Computed values

Within DD-RSH-CAM with spin-orbit coupling, Mg<sub>5</sub>Ta<sub>4</sub>O<sub>15</sub> [P3] is found to have a calculated smallest vertical gap relative to the band gap E<sub>g</sub>, both from DD-RSH-CAM of 0.07 eV.

RbBa<sub>2</sub>Sr<sub>2</sub>Ca<sub>2</sub>H<sub>5</sub>S<sub>4</sub> [I4/mmm] was studied in DD-RSH-CAM with spin-orbit coupling, where its calculated smallest vertical gap relative to the band gap E<sub>g</sub>, both from DD-RSH-CAM equals 0.27 eV.

Within DD-RSH-CAM with spin-orbit coupling, NbKrF<sub>7</sub> [P2<sub>1</sub>/c] is found to have a calculated smallest vertical gap relative to the band gap E<sub>g</sub>, both from DD-RSH-CAM of 0.00 eV.

BaAl2Si2O8 [P-3] was studied in DD-RSH-CAM with spin-orbit coupling, where its calculated smallest vertical gap relative to the band gap E<sub>g</sub>, both from DD-RSH-CAM equals 0.18 eV.

Within DD-RSH-CAM with spin-orbit coupling, ZnSiP<sub>2</sub> [P-4m2] is found to have a calculated smallest vertical gap relative to the band gap E<sub>g</sub>, both from DD-RSH-CAM of 0.00 eV.

Cu<sub>3</sub>PSe<sub>3</sub>S [Pmn2<sub>1</sub>] was studied in DD-RSH-CAM with spin-orbit coupling, where its calculated smallest vertical gap relative to the band gap E<sub>g</sub>, both from DD-RSH-CAM equals 0.15 eV.

hexagonal MoTe<sub>2</sub> was studied in DD-RSH-CAM with spin-orbit coupling, where its calculated smallest vertical gap relative to the band gap E<sub>g</sub>, both from DD-RSH-CAM equals 0.15 eV.

HgSc2F6 [Fd-3m] was studied in DD-RSH-CAM with spin-orbit coupling, where its calculated smallest vertical gap relative to the band gap E<sub>g</sub>, both from DD-RSH-CAM equals 0.23 eV.

Within DD-RSH-CAM with spin-orbit coupling, Al<sub>2</sub>Si<sub>2</sub>Se<sub>7</sub> [C2] is found to have a calculated smallest vertical gap relative to the band gap E<sub>g</sub>, both from DD-RSH-CAM of 0.10 eV.

Within DD-RSH-CAM with spin-orbit coupling, Cu3Be2B3Te8 [P2221] is found to have a calculated smallest vertical gap relative to the band gap E<sub>g</sub>, both from DD-RSH-CAM of 0.00 eV.

Li2TiS3 [C2/m] was studied in DD-RSH-CAM, where its calculated smallest vertical gap relative to the band gap E<sub>g</sub>, both from DD-RSH-CAM equals 0.12 eV.

ordered Mg<sub>0.5</sub>Zn<sub>0.5</sub>O [Pmmn] was studied in DD-RSH-CAM with spin-orbit coupling, where its calculated smallest vertical gap relative to the band gap E<sub>g</sub>, both from DD-RSH-CAM equals 0.42 eV.